r2SCAN meta-GGA predicts that an O atom (bonded to 1 In, 1 Ga and 1 Zn; 2.86 Å from the defect) at an O vacancy (charge 0; the missing O was bonded to 2 Ga and 1 Zn; nearest metals Ga at 1.5 Å, Ga at 1.6 Å, Zn at 1.9 Å, Ga at 3.5 Å and Zn at 3.5 Å) in In-Ga-Zn oxide (amorphous, 1:3:2 metal atomic ratio) (remark: such values missed their lab check; a learned potential made the glass) has a ¹⁷O quadrupolar coupling constant C_Q of -3.21 MHz and a quadrupolar asymmetry parameter ηQ of 0.85.
optB88-vdW//rev-vdW-DF2 gives SiCl3F* dissociation to SiCl3* and F* on C54-phase TiSi2(131) with mixed Si/Ti termination (indexed with a < b < c) (remark: the same calculation in rev-vdW-DF2 missed its lab check; the path may rise further; only an estimate, as no saddle converged; further bonds break past the saddle) a forward activation barrier from the adsorbed reactant of 0.12 eV and a TS energy vs. gas-phase reactant of -0.72 eV.
RPBE on r²SCAN geometries predicts that Al in solid solution in hexagonal hafnium diboride (HfB2) (P6/mmm, no. 191) (Δμi ≤ 0 and vacancy E_f ≥ 0 as the only bounds on the rich limits, no limits from other compounds) (remark: the same calculation in r2SCAN missed its lab check; may not be converged with the cell's size; this route is in doubt) has an equilibrium activation energy Q for diffusion via Hf vacancies in the Hf-rich limit, measured from its lowest-energy site of 10.58 eV and an activation energy for Hf-vacancy-mediated diffusion at equilibrium under B-rich conditions, referenced to the most stable site of 6.54 eV.
r²SCAN+rVV10 predicts that the etch step Br2(g) → Br (on 1 O) + Br (on 1 Sn) (Br2 breaking its Br-Br bond) on bare SnO2 rutile (110) (1.29 nm² surface cell) (remark: sensitive to the slab's thickness; charges from the smooth valence density) has a total Bader charge of the gas-derived atoms in the adsorbed product state of -0.15 e.
optB88-vdW//rev-vdW-DF2 gives SiHCl3 adsorbed on Ni-terminated δ-Ni2Si(100) (axes b < a < c) precovered with 5.7 CO per nm² (1.05 nm² cell) (remark: the same calculation in rev-vdW-DF2 missed its lab check on clean surfaces; the layer rearranges into a higher form than its reference, and a lower one may exist; it may split as it lands) an adsorption energy, with more negative values meaning stronger binding of -0.69 eV.
HISS gives interstitial O in amorphous InGaZnO4 (at a site where it rests at charge 0 as a peroxide ion, with O bonded to Ga at 1.95 Å, Ga at 2.16 Å, and O bonded to Zn at 1.99 Å, Ga at 2.03 Å) (remark: a learned potential made the glass; not checked against measurements, and a related check on crystals missed; a single hole may be bound too weakly; one site in one model; includes a lasting rearrangement of the glass) a (-1/-2) thermodynamic transition level below the conduction band edge of 1.94 eV and a (-1/-2) thermodynamic transition level above the valence band edge of 1.61 eV.
rev-vdW-DF2 predicts that cyclo[C(CH3)(Si)CHCHCHCH] adsorbed on Si-terminated ZrSi2(021) (axes c < a < b) has a shortest Si(adsorbate)–Si(surface) bond length of 2.39 Å, a d_min(Si–Zr), adsorbate Si to surface Zr of 2.90 Å, a longest C–C bond in the adsorbed species of 1.52 Å and a C–Si bond length in the adsorbate of 2.01 Å.
HSE06 on r²SCAN geometries predicts that a Zn atom (bonded to 4 O; to 5 O without the defect; 3.73 Å from the defect) at interstitial H (charge +1; as a hydroxyl; nearest metals Ga at 2.5 Å, Ga at 2.5 Å, Ga at 2.8 Å, Zn at 3.1 Å and Zn at 3.3 Å) in amorphous gallium-zinc oxide (5:1 Ga:Zn) (remark: such values missed their lab check; a learned potential made the glass) has a ⁶⁷Zn C_Q of 22.4 MHz.
r²SCAN molecular dynamics predicts that the recoil ejection of MgCl from the surface of MgO(100) with 2 Cl substituted for each O at 0.7 per nm², from the bare surface (outward-normal kick to the whole MgCl group incl. shared ligands, 4 Mg-O and 3 Cl-Mg bonds to the surface, Mg 2.45 Å below the highest atom, 1.41 nm² cell, 0 K) (remark: not checked against measurements) has an estimated outward translational kinetic energy of emitted MgCl far from the surface, given a recoil of 15.18 eV of 0.19 eV.
DFT (PBEsol) gives an isolated In adatom on NH-terminated TiN(111) (1 ML NH on the sites of the next N layer) (before reaction with the surface) (remark: the same calculation in r2SCAN+rVV10 missed its lab check; an idealized termination) an adsorption energy relative to the isolated gas-phase atom (positive = exothermic) of 2.10 eV.
r²SCAN+rVV10 predicts that the reaction Si-H* + Y(MeCp)3 → Si-Y(MeCp)2* + MeCpH (ligand exchange on a hydrogen-ended surface) on Si(100)-(2×1), with one H on each dimer atom (1.18 nm² cell) (remark: not checked against measurements) has an energy of adsorption of the unreacted species (exothermic taken as negative) of -0.65 eV, a ΔE_rxn (separated reactants → separated products) of 0.84 eV, a reaction energy at the best site found, after byproduct desorption and relative to the separated reactants of 0.47 eV, a ΔE_rxn from separated reactants to products still adsorbed on the surface of 0.41 eV and an energy of desorption of the volatile reaction product of 0.43 eV.
optB88-vdW on rev-vdW-DF2 geometries predicts that an ordered monolayer of the amine C18H39N (R-NH2 → RNH2*, R = octadecyl) on clean Cu(110) single-crystal surface (coverage 5.58 molecules nm⁻², 1 per surface cell) (remark: this kind of calculation missed its lab check; such changes were mostly too negative; noisy by about 0.05 eV; a thicker slab binds a little more weakly) has a coating-induced work function change of -2.74 eV.
HISS predicts that near-interface O interstitial in Si4O5N2/Si(001) (d = 0.1 Å from interface 1 into a-Si4O5N2, bonding: 2 Si (q = 0), 2 Si (q = -2)) (remark: one site in one model; shallow levels aren't counted) has a thermodynamically stable charge state across the entire band gap of Si of 0.00 e.
r2SCAN meta-GGA gives Nb diffusion via vacancies in hexagonal hafnium (Hf) (P63/mmc, no. 194) (substituting for Hf, as a complex with a vacant Hf site) a magnetic moment of the niobium atom in the minimum-energy configuration of 0 Bohr magnetons, a ground-state relaxation volume of -12.4 Å³ and a shortest Nb-Hf distance in the lowest-energy state of 3.08 Å.
RPBE//rev-vdW-DF2 gives the reaction RuCp2* → Ru(Cp)* + (Cp)* on Al-terminated RuAl(100) precovered with 2.5 (Cp) per nm² (1.61 nm² cell) (remark: only an estimate, as no saddle converged) a TS energy vs. gas-phase reactant of 4.08 eV.
harmonic transition-state theory on r²SCAN+rVV10//rev-vdW-DF2 predicts that the Al(CH3)3* → Al(CH3)2* + CH3* step on a mixed Al/Ni-terminated NiAl(110) slab carrying 3.7 co-adsorbed Cp per nm² (surface cell area 1.64 nm²) (remark: the same calculation in rev-vdW-DF2 missed its lab check on clean surfaces' barriers; an adsorbed state may be short-lived; the barrier may be too high, as the path starts above the reactants' lowest state; the saddle has no imaginary mode on a rigid slab; the saddle is mainly another motion than the bond's breaking) has a log10 of the reverse rate constant in s⁻¹ at 300 °C, per site at unit coverages of 2.7.
HISS gives a nitrogen dangling bond with two Ga neighbours and one Al neighbour plus an added H atom, near the interface of Si3N4 grown on the polar faces of Al0.25Ga0.75N (interface 2 (Si3N4 on N-polar Al0.25Ga0.75N(000-1)), 1.0 Å into the Al0.25Ga0.75N) (remark: one site in one model; the defect moves or rebonds away from this site; a lower structure may be missing; not checked against measurements) an E_bind(H) (isolated-atom reference, exothermic positive, EF at midgap of Al0.25Ga0.75N) of 3.59 eV and a BE w.r.t. free H atom (positive = bound, EF at Al0.25Ga0.75N CB edge) of 1.28 eV.
r2SCAN meta-GGA predicts that Sn substituted at the Ti position in non-crystalline TiB2 (averaged over the different sites) (remark: not checked against measurements; a learned potential made the glass; other atoms move most in some hops; some hops end in hardly any well; some hops differ from the host atom's; sites were chosen for an easy hop of the host's atom) has an Ea(vacancy hop) − Ea(Ti self-hop), from barrier difference minus vacancy binding of -1.17 eV.
transition-state theory on r²SCAN+rVV10 predicts that the etch step (*N)SnF3 + HCl(g) → *NH + SnClF3(g) (HCl breaking the last Sn-N back bond; once the site has reacted with 2 HF; Sn in place of the reacting Si atom; the site also has a dative bond to *NH; the site also has a dative bond to *NH2) on β-Si3N4(0001) surface with 6.0 NH2 groups and 6.0 NH groups per nm² (1.50 nm² surface cell) (remark: this method missed its lab check on barriers; a higher saddle may lie on the way; a proton is already shared or passed in the adsorbed state; the products lie above the transition state; the saddle covers only a later part of the step) has a log10(k/s⁻¹) for barrier crossing from the adsorbed state at 25 °C of -8.3, a log10(k/s⁻¹) for barrier crossing from the adsorbed state at 250 °C of 0.8 and a log10(k/s⁻¹) for barrier crossing from the adsorbed state at 600 °C of 5.6.
DFT (PBEsol) gives monoclinic P21/c ZrO2 co-doped with Y (6.25%) and V (6.25%) on the cation sublattice (fully relaxed, single Zr28Y2V2O64 SQS) (remark: not checked against measurements) a ΔE vs. Pca2_1 of -40.2 meV per formula unit.
r2SCAN meta-GGA gives a Sn-on-Hf substitution paired with a N-on-O substitution (SnHf–NO) in monoclinic hafnium oxide (P21/c, no. 14) (energetically preferred configuration in each charge state) (remark: not checked against measurements) a lowest principal value of the force dipole tensor at defect charge q = -1, Fermi level at the top of the valence band (positive when it dilates the crystal) of -0.3 eV, a second-largest principal value of the elastic dipole tensor Pij at q = -1 with the Fermi level at the valence band edge (positive sign for expansion) of 4.8 eV and an elastic dipole tensor, max. principal value (q = -1, EF at VBM, > 0 for expansion) of 9.5 eV.
r2SCAN meta-GGA gives antipolar orthorhombic (Pbca) HfO2 co-doped with 6.25 cat.% Mg and 6.25 cat.% W (fully relaxed, single Hf28Mg2W2O64 SQS) (remark: not checked against measurements) a ΔE vs. Pca2_1 of -8.4 meV per formula unit.
LAK on r²SCAN geometries gives an O atom (bonded to 1 In and 2 Ga; 2.53 Å from the defect) at an O vacancy (charge +2; the missing O was bonded to 2 Ga and 1 Zn; nearest metals Ga at 2.0 Å, Ga at 2.3 Å, Ga at 2.6 Å, Zn at 2.7 Å and In at 3.4 Å) in amorphous In-Ga-Zn oxide (In:Ga:Zn = 1:4:1) (remark: such values missed their lab check; a learned potential made the glass; includes a lasting rearrangement of the glass) a ¹⁷O quadrupolar coupling constant C_Q of 4.57 MHz.
rev-vdW-DF2//r²SCAN+rVV10 gives the reaction O-Cu(dmap)* + H2 → O-CuH* + Hdmap (co-reactant's ligand exchange; following O-H* + Cu(dmap)2 → O-Cu(dmap)* + Hdmap; the grafted Cu is bonded to one O and one OH of the surface; dmap = 1-dimethylamino-2-propoxo) on low-cristobalite SiO2(101) with 4.9 single silanol groups per square nanometre (1.63 nm² surface cell) (remark: not checked against measurements; the reference surface relaxed to a lower form) a precursor-state adsorption energy before reaction (negative = bound) of -0.05 eV, a ΔE_rxn from the separated reactants to the separated products of 1.81 eV, a reaction energy to the adsorbed product state, referenced to the separated reactants, before desorption of 0.35 eV and a desorption energy of the volatile product of 1.46 eV.
ωB97M-V//ωB97X-D3(BJ) gives gaseous Co(cyclo[C(CH2CH2)CHCHCHCH])(EtCp) (remark: a species has a lower, rearranged form) a singlet energy relative to the triplet of 8.6 kJ/mol.
TASK predicts that interstitial-type O defect near the boundary of non-crystalline ZrO2 on non-crystalline Al2O3 (interface 1, depth 4.9 Å into a-Al2O3, CN(Al) = 2 and CN(O) = 1 for charge +2, CN(Al) = 4 for charge -2) (remark: one site in one model; one charge is only metastable; the glass itself may hold the carrier; the same calculation in HSE06 missed its lab check) has a +1/0 CTL referenced to the VBM of amorphous ZrO2 of -0.42 eV.
LC-ωPBE-D3(BJ)/SMD//B3LYP-D4 predicts that rupture of the Si-N bond of Si(OH)3-N(SiH3)2 (cluster model of silicon nitride) by CH3COOH in aqueous solution (3 extra explicit H2O, [etchant] = 1 M, associative pathway) (remark: this method missed its lab check) has a free energy of the pre-reaction complex with respect to the isolated reactants at 25 °C of 14.0 kJ/mol, a Gibbs free energy change at 25 °C from the separated reactants to transition state 1 (Si-O bond-forming step) of 79.7 kJ/mol, a Gibbs free energy of the intermediate (adduct) relative to the separated reactants at 25 °C of 47.9 kJ/mol, a G_rel(TS2) at 25 °C (Si–N bond rupture, isolated reactants = 0) of 55.0 kJ/mol and a ΔG of the product complex vs. separated reactants (25 °C) of 10.9 kJ/mol.
r²SCAN with semicore states predicts that an O atom (bonded to 2 Ga and 1 Zn at 1.82 to 2.00 Å) in amorphous gallium-zinc oxide (1:1 Ga:Zn) (quenched sample no. 7, free of defects) (remark: such values missed their lab check; a learned potential made the glass; the sign means little, as η is near 1) has a ¹⁷O quadrupolar coupling constant C_Q of -4.40 MHz.
ωB97M-V/SMD//B3LYP-D4 predicts that the first intermediate in the aqueous cleavage of the Al-Sb bond of Al(OH)2(H2O)-SbH2 (a cluster model of AlSb) by H3PO4 (3 further explicit waters, etchant at 1 mol/L, a path on which the metal first binds the new group; at this point: with the bond whole and a new group other than water on the metal) has a Wiberg bond index (WBI) for the Al-Sb bond to the departing group of 0.74 and a net atomic charge of the leaving Sb from IAO population analysis of -0.16 e.
harmonic transition-state theory on optB88-vdW//rev-vdW-DF2 gives the SiH3CH3* → CH3* + SiH3* step on Si-terminated tetragonal-phase MoSi2(112) at an Cl pre-coverage of 8.1 nm⁻² (surface cell area 1.24 nm²) (remark: the same calculation in rev-vdW-DF2 missed its lab check on clean surfaces' barriers; the surface itself rearranges; the layer rearranges into a higher form than its reference, and a lower one may exist; the layer has a lower arrangement that the search missed; may include a further rebuilding of the surface) a log10 of the reverse rate constant in s⁻¹ at 300 °C, per site at unit coverages of -2.7.
HSE06 ΔSCF on r²SCAN+rVV10 geometries predicts that a surface Ti atom (bonded to 5 O and H; 1.7 Å below the adsorbate-free surface's top heavy atom) beside intact adsorbed trisilylamine on hydroxylated (001) surface of anatase TiO2 with 4.7 terminal OH groups per nm² (surface coverage 0.78 nm⁻²) (remark: its lab check passed, but had no case like this; the real surface's full reconstruction is left out; its calibration, in a metal, may not carry over; less sure for a transition metal in a compound) has a Ti 2p3/2 binding energy (referenced to the vacuum level of the adsorbate-free surface, calibrated to one measured line) of 463.70 eV.
HSE06 hybrid DFT predicts that Y on Hf's site next to a vacancy of O in HfZrO4 (Pc) (polar orthorhombic phase, Hf and Zr in alternate (001) planes, charge 0, spin 1/2, on the O site with 2 Hf and 1 Zr at a mean 2.11 Å, about C1 symmetry, nucleus: Y with 7 O at 2.21 to 3.02 Å, part of the defect, 3.8 Å from the atom with the most spin) has a net unpaired spin inside the atomic Voronoi polyhedron of 0.193 electrons, a PAW-sphere s spin population of the atom of 0.014 electrons, an atomic p spin population ρp (PAW sphere) of 0.041 electrons, a d contribution to the site's PAW-sphere spin magnetisation of 0.055 electrons and a f-electron spin density integrated over the atomic PAW sphere of 0.003 electrons.